First-principles data

According to r2SCAN+rVV10, C18H2BrClF10 (space group P-1) has a mean Bader atomic volume of carbon of 8.7 Å³, a mean Bader atomic volume of hydrogen of 6.5 Å³, a mean Bader atomic volume of bromine of 35.2 Å³, a mean Bader atomic volume of chlorine of 27.2 Å³ and a mean Bader atomic volume of fluorine of 15.6 Å³.

According to r2SCAN+U, triclinic Li3CoO3 (space group P-1) has a m*_DOS (electrons) of 14 m₀, an electron effective density of states (Nc) at 300 K of 1.4e+21 cm⁻³, an E(next same-spin CB) − E(lowest CB) of 0.02 eV, a mh* of 6.8 m₀, a density of states effective mass of holes of 6.3 m₀ and an effective density of states at the valence band edge at 300 K of 3.9e+20 cm⁻³.